DFT results

| Crystal | Space group | System | Method | Remark | Result |
|---|---|---|---|---|---|
| monoclinic TbHO2 | - | - | HSE06 | - | magnetic moment 1.50 μB per atom |
| Hf4InC2As | P-6m2 | (11-20) facet, 5.0 Å thick layer | r2SCAN | - | DOS near EF (about ±0.2 eV) 0.504 states/eV per atom |
| SrCuSi3 | I4mm | In substituting for Si (5-fold site), 1 in 27 | r2SCAN | - | substitution energy E_sub 0.33 eV |
| double perovskite LiLa2NbO6 | - | (010) facet, 11.5 Å thick layer | PBEsol | - | VBM depth below vacuum 5.65 eV |
| Cu12GaGe3 | Fmm2 | - | PBEsol | - | cell volume per atom 12.3 A^3/atom |
| BaCuO6I | P312 | substitutional sulfur impurity at the oxygen site (S_{O}), 4.17% S-doped | DD-r2SCANH | doubtful | computed maximum gap around the Fermi energy 2.035 eV |
| Ti3VC3 | Cmcm | - | MS0 | - | computed band-gap energy 0.00 eV |
| Ca2AgIn5 | I4/mmm | neutral In-on-Ag antisite, 32-atom cell, from the pure elements | PET-OMAD-S (machine-learned potential) | - | ΔEf -0.48 eV |